DFT results

C in Fd-3m, K on C's site
functional: DFT (r2SCAN)
remark: this charge state isn't settled
dNN(K–C) at q = +2: 1.97 Å
off-centre displacement of the K atom at charge +2: 0.13 Å